First-principles data

compound, symmetry, theory, avg. Bader vol. (Ba) [Å^3], avg. Bader vol. (In) [Å^3], avg. Bader vol. (Sn) [Å^3]
Ba3In4Sn7, C2/m, r2SCAN meta-GGA, 29.2, 28.8, 33.5